Calculated properties

Within PBE+D3(BJ), the (100) LiBeP surface (P4/nmm, #129) (5.4 Å film) is found to have an E_vac − E_VBM of 4.5 eV.

Within HSE06@PBE, the (101̄0) hexagonal zinc(II) selenide surface (6.9 Å film) is found to have an E_vac − E_VBM of 6.3 eV. Measurements on ZnSe (F-43m) find an ionisation energy of 6.7 eV (sum of band gap and electron affinity).